Computed values

r²SCAN run on orthorhombic Na2SrSn in Pmmn, #59 finished: net magnetic moment = 0.00 μB per atom
r2SCAN+rVV10 run on monoclinic Re3Se4F in C2/m, #12 finished: net magnetic moment = 0.00 μB per atom
r2SCAN+U run on AuHfTiO5 in P-1 finished: net magnetic moment = 0.00 μB per atom
r²SCAN run on VWCr2 in F-43m finished: net magnetic moment = 0.00 μB per atom
r²SCAN run on orthorhombic KAcGe in Pnma, #62 finished: net magnetic moment = 0.00 μB per atom
r²SCAN run on orthorhombic MgCoC in Pnma, #62 finished: net magnetic moment = 0.00 μB per atom
r²SCAN run on trigonal BaZn2MoN4 in P3121, #152 finished: net magnetic moment = 0.00 μB per atom
r²SCAN run on cubic SrFe4Sb12 in Im-3, #204 finished: net magnetic moment = 0.00 μB per atom